Calculations on the cubic Ag(111)/orthorhombic SrZnO<sub>2</sub>(001) interface with r²SCAN+rVV10 with HSE06 band edges (remark: this method failed a lab check: a barrier's change between two metals on one substrate) yield a barrier height Φ<sub>Bn</sub> of 0.966 eV and a barrier height Φ<sub>Bp</sub> of 2.89 eV.
Calculations on Pm-3m SrMg(110) on C2/m AlWO4(20-1) with r²SCAN+rVV10 with HSE06 band edges (remark: this method failed a lab check: a barrier's change between two metals on one substrate) yield a barrier height Φ<sub>Bn</sub> of 0.327 eV and a barrier height Φ<sub>Bp</sub> of 2.00 eV.
Calculations on the cubic Pt(110)/cubic SiGe(110) interface with r²SCAN+rVV10 with HSE06 band edges (remark: this method failed a lab check: a barrier's change between two metals on one substrate) yield a barrier height Φ<sub>Bn</sub> of 1.01 eV and a barrier height Φ<sub>Bp</sub> of -0.00641 eV.
With r²SCAN+rVV10 with HSE06 band edges, we obtain for Pm-3n Mo3Si(110) on F-43m NbFeSb(110) (remark: this method failed a lab check: a barrier's change between two metals on one substrate) a barrier height Φ<sub>Bn</sub> of 0.424 eV and a barrier height Φ<sub>Bp</sub> of 0.832 eV.
With r²SCAN+rVV10 with HSE06 band edges, we obtain for I4/mmm WSi2(001) on P63/mmc BaNiO3(11-20) (remark: this method failed a lab check: a barrier's change between two metals on one substrate) a barrier height Φ<sub>Bn</sub> of 0.370 eV and a barrier height Φ<sub>Bp</sub> of 2.83 eV.
With r²SCAN+rVV10 with HSE06 band edges, we obtain for the hexagonal ZrB<sub>2</sub>(0001)/rhombohedral GaGeTe(0001) interface (remark: this method failed a lab check: a barrier's change between two metals on one substrate) a barrier height Φ<sub>Bn</sub> of 0.540 eV and a barrier height Φ<sub>Bp</sub> of 0.264 eV.
Calculations on P63/mmc C(0001) on I41/amd TiO2(101), fit 2 with r²SCAN+rVV10 with HSE06 band edges (remark: this method failed a lab check: a barrier's change between two metals on one substrate) yield a barrier height Φ<sub>Bn</sub> of 0.284 eV and a barrier height Φ<sub>Bp</sub> of 3.31 eV.
With r²SCAN+rVV10 with HSE06 band edges, we obtain for Pa-3 PdAs2(100) on R-3m LaCuO2(01-12) (remark: this method failed a lab check: a barrier's change between two metals on one substrate) a barrier height Φ<sub>Bn</sub> of 1.46 eV and a barrier height Φ<sub>Bp</sub> of 2.36 eV.
Calculations on the tetragonal IrO<sub>2</sub>(100)/orthorhombic Ag<sub>2</sub>O<sub>3</sub>(010) interface with r²SCAN+rVV10 with HSE06 band edges (remark: this method failed a lab check: a barrier's change between two metals on one substrate) yield a barrier height Φ<sub>Bn</sub> of 0.219 eV and a barrier height Φ<sub>Bp</sub> of 1.48 eV.
With r²SCAN+rVV10 with HSE06 band edges, we obtain for the cubic Ta(111)/rhombohedral Al<sub>2</sub>O<sub>3</sub>(0001) interface (remark: this method failed a lab check: a barrier's change between two metals on one substrate) a barrier height Φ<sub>Bn</sub> of 3.61 eV and a barrier height Φ<sub>Bp</sub> of 4.58 eV.
Calculations on the cubic Rh(100)/cubic BaO(100) interface with r²SCAN+rVV10 with HSE06 band edges (remark: this method failed a lab check: a barrier's change between two metals on one substrate) yield a barrier height Φ<sub>Bn</sub> of 0.808 eV and a barrier height Φ<sub>Bp</sub> of 2.42 eV.
With r²SCAN+rVV10 with HSE06 band edges, we obtain for Pd(111) on LiYF4(101) (scheelite structure) a barrier height Φ<sub>Bn</sub> of 4.89 eV.
Calculations on the cubic Cu(110)/cubic Rb<sub>2</sub>SnCl<sub>6</sub>(111) interface, fit 3 with r²SCAN+rVV10 with HSE06 band edges (remark: this method failed a lab check: a barrier's change between two metals on one substrate) yield a barrier height Φ<sub>Bn</sub> of 0.197 eV and a barrier height Φ<sub>Bp</sub> of 3.58 eV.
Calculations on the cubic Au(111)/orthorhombic ZrO<sub>2</sub>(110) interface, fit 2 with r²SCAN+rVV10 with HSE06 band edges (remark: this method failed a lab check: a barrier's change between two metals on one substrate) yield a barrier height Φ<sub>Bn</sub> of 2.57 eV and a barrier height Φ<sub>Bp</sub> of 2.93 eV. Experiment gives Au on ZrO2 a Schottky barrier for electrons of 3.5 eV (ALD film on (100) Si, internal photoemission).
Calculations on Fm-3m Cu(111) on P63/mmc Li3As(0001) with r²SCAN+rVV10 with HSE06 band edges (remark: this method failed a lab check: a barrier's change between two metals on one substrate) yield a barrier height Φ<sub>Bn</sub> of -0.00996 eV and a barrier height Φ<sub>Bp</sub> of 1.09 eV.
Calculations on the cubic CuAu<sub>3</sub>(110)/orthorhombic AlInN<sub>2</sub>(100) [wurtzite (11-20)] interface with r²SCAN+rVV10 with HSE06 band edges (remark: this method failed a lab check: a barrier's change between two metals on one substrate) yield a barrier height Φ<sub>Bn</sub> of 1.14 eV and a barrier height Φ<sub>Bp</sub> of 1.37 eV.
With r²SCAN with HSE06 band edges, we obtain for Zn on BeTe(110) (remark: this method failed a lab check: a barrier's change between two contacts on one III–V crystal; this method failed a lab check: a barrier's change between two nitrides or other such compounds on Si or Ge) a barrier height Φ<sub>Bn</sub> of 1.59 eV and a barrier height Φ<sub>Bp</sub> of 0.814 eV.
Calculations on Ta(110) deposited on orthorhombic perovskite-structured LaScO<sub>3</sub>(001) with r²SCAN+rVV10 with HSE06 band edges yield a barrier height Φ<sub>Bn</sub> of 1.86 eV.
Calculations on the hexagonal Nb<sub>3</sub>Te<sub>4</sub>(10-10)/monoclinic InGa<sub>3</sub>N<sub>4</sub>(010) [wurtzite (11-20)] interface with r²SCAN+rVV10 with HSE06 band edges (remark: this method failed a lab check: a barrier's change between two metals on one substrate) yield a barrier height Φ<sub>Bn</sub> of 0.452 eV and a barrier height Φ<sub>Bp</sub> of 1.74 eV.
Calculations on the hexagonal MoP(10-11)/cubic VFeSb(110) interface with r²SCAN+rVV10 with HSE06 band edges (remark: this method failed a lab check: a barrier's change between two metals on one substrate) yield a barrier height Φ<sub>Bn</sub> of 0.566 eV and a barrier height Φ<sub>Bp</sub> of 0.879 eV.
Calculations on V/AlSb(110) with r²SCAN with HSE06 band edges (remark: this method failed a lab check: a barrier's change between two contacts on one III–V crystal; this method failed a lab check: a barrier's change between two nitrides or other such compounds on Si or Ge) yield a barrier height Φ<sub>Bn</sub> of 0.681 eV and a barrier height Φ<sub>Bp</sub> of 0.890 eV.
Calculations on the tetragonal Sr<sub>2</sub>Nb<sub>5</sub>O<sub>9</sub>(001)/orthorhombic SrHfO<sub>3</sub>(010) interface with r²SCAN+rVV10 with HSE06 band edges (remark: this method failed a lab check: a barrier's change between two metals on one substrate) yield a barrier height Φ<sub>Bn</sub> of 1.07 eV and a barrier height Φ<sub>Bp</sub> of 4.67 eV.
With r²SCAN+rVV10 with HSE06 band edges, we obtain for Ir(001) deposited on wolframite-structured InTaO<sub>4</sub>(010) a barrier height Φ<sub>Bn</sub> of 2.00 eV.
Calculations on the hexagonal NbAu<sub>2</sub>(10-10)/cubic LaAlO<sub>3</sub>(110) interface, fit 2 with r²SCAN+rVV10 with HSE06 band edges (remark: this method failed a lab check: a barrier's change between two metals on one substrate) yield a barrier height Φ<sub>Bn</sub> of 0.653 eV and a barrier height Φ<sub>Bp</sub> of 4.22 eV.